Simulation summary

## fluorinated α-Al₂O₃ (0001) surface with an F coverage of 15.3 nm⁻², top Al atom (originally bonded to 3 O and 3 F) carrying 1 C2H5 (the surface has 1 F fewer), lateral cell area of 1.37 nm²
r2SCAN+rVV10 results
net Bader charge on the Al atom: 2.58 e
total net charge on the ligands (Bader): -0.74 e
outward relaxation of the Al atom: 0.08 Å
smallest bond length linking the aluminum atom to the surface: 1.78 Å
number of bonds anchoring the aluminum atom to the surface that remain: 5

## Al on N's site in a stack of amorphous HfO2 between TiN(001) electrodes, 2.6 Å from the electrode's outer plane at interface 1, at a site bonded to 5 Ti, 8.6×10¹³ per cm²
DFT (PBEsol) results
remark: one site in one model; the defect moves or rebonds away from this site
Q_Bader(Al): 2.44 e

## Al_N in a stack of (010)-oriented m-ZrO₂ between (001)-oriented TiN electrodes, z = 2.4 Å from the electrode's outer plane, interface 1, 5 Ti coordination, 9.2×10¹³ cm⁻²
DFT (PBEsol) results
remark: one site in one model; the defect moves or rebonds away from this site; includes another atom's leaving its site
Q_Bader(Al): 2.47 e

## Pb₂ZrTiO₆ (space group No. 160), Al-for-Ti substitution (Al_{Ti})
DFT (r2SCAN) results
net atomic charge of Al from Bader analysis, defect charge state -1: 2.60 e